[PBEsol] CrFe2 (space group Fmmm), +0.5% biaxial strain in the (001) plane: net magnetization = 0.00 μB per atom
[r2SCAN] L12 Pd3Fe (space group Pm-3m, #221), +2.4% biaxial strain in the (001) plane: net magnetization = 1.11 μB per atom [lab value: unstrained Pd3Fe (Cu3Au type, Pm-3m): saturation moment per atom = 1.1 μB (polycrystal, atomically ordered, extrapolated to 0 K, magnetisation)]
[PBE] CoPd4Ga2 (space group Pnma, #62): net magnetization = 0.00 μB per atom
[PBE] LaFeSb3 (space group Pbcm, #57): net magnetization = 0.28 μB per atom
[LDA] Co4Pt3Pd (space group Pmmm), at 8 GPa: net magnetization = 1.03 μB per atom
[PBE] Co3RuGeSi3 (space group R3, #146): net magnetization = 0.12 μB per atom
[PBE] TiFeIr2B2 (space group Amm2, #38): net magnetization = 0.06 μB per atom
[PBE+U] Co3ZnCr2O8 (space group C2, #5): net magnetization = 0.00 μB per atom
[PBE] GdPtHgMg (space group F-43m), on the lattice of GdPtHgCd: net magnetization = 1.79 μB per atom
[r2SCAN] CuInSn2O6 (space group Amm2, #38): net magnetization = 0.01 μB per atom
[rVV10] FeOCl (space group P2/c), -1% uniaxial strain along [100]: net magnetization = 0.00 μB per atom
[PBEsol] Ti2YScO6 (space group P3m1): net magnetization = 0.19 μB per atom